DFT results

Crystal	System	Theory	Remark	Vacancy-mediated migration barrier of substitutional F on Cu sites along [-101], as an F–vacancy pair [eV]	Vacancy-mediated migration barrier of substitutional F on Cu sites along [1-21], as an F–vacancy pair [eV]	F_i migration barrier, [-101] direction [eV]	F_i migration barrier, [1-21] direction [eV]
F diffusion along the coincidence interface of Cu(111) with bcc Ta(110)	coincidence lattice with 14:10 surface cells, θ = 10.2°, ε(Ta) = 3.1%, -2.7%	r²SCAN	this method missed its lab check; an idealized interface	1.57	1.57	1.33	1.33